First-principles data

We ran r²SCAN+rVV10 on the reaction Ta-N + HCl → Ta-Cl + H-N of one molecule with one Ta-N bond in a-Ta3N5 (after reaction at one 1.97 Å bond chosen for a low-lying TS, a site with 5 N neighbors on the attacked Ta and 3 Ta on the leaving N, at 100° and 135° to the bond) (remark: a learned potential made the glass; other bonds change too; the molecule falls apart with no barrier; the attacked bond doesn't fully break) and found that its distance between the attacked Ta and the leaving N is 2.21 angstrom, its distance between the attacked Ta and the Cl of the molecule is 2.58 angstrom, its d(Cl_molecule–H_transferred) is 2.09 angstrom and its separation between the departing nitrogen and the hydrogen being transferred is 1.03 angstrom.